First-principles data

Crystal; System; Functional; Remark; Result
Ta_4 cluster on monolayer MoSe2; lowest in energy among the flat-lying isomers; r²SCAN+rVV10; the flat form isn't level; "minimum Ta–Ta distance within the cluster 2.46 Å; closest contact with a surface Se atom 2.53 Å; Σq_Bader over the cluster atoms 1.61 e; cluster net spin magnetic moment from Hirshfeld analysis 1.0 μ_B; adhesion energy relative to the free cluster frozen in its supported geometry (positive = bound) 4.41 eV"
a 6-atom Ta cluster on bare RuAl(110); lowest flat-lying form; GGA-PBEsol; -; "minimum Ta–Ta distance within the cluster 2.59 Å; closest contact with a surface Ru atom 2.30 Å; Σq_Bader over the cluster atoms 1.22 e; cluster net spin magnetic moment from Hirshfeld analysis 0.0 μ_B; adhesion energy relative to the free cluster frozen in its supported geometry (positive = bound) 26.38 eV"
cluster of 5 Ta atoms on α-cristobalite SiO2(101) terminated by 2.4 OSi(CH3)3 and 2.4 OH groups per square nanometer; most stable isomer not lying flat on the surface; r²SCAN+rVV10; "may include a change of the surface itself; an atom lies within the surface"; "minimum Ta–Ta distance within the cluster 2.50 Å; closest contact with a surface O atom 2.10 Å; Σq_Bader over the cluster atoms 1.28 e; cluster net spin magnetic moment from Hirshfeld analysis 1.0 μ_B; adhesion energy relative to the free cluster frozen in its supported geometry (positive = bound) 2.71 eV"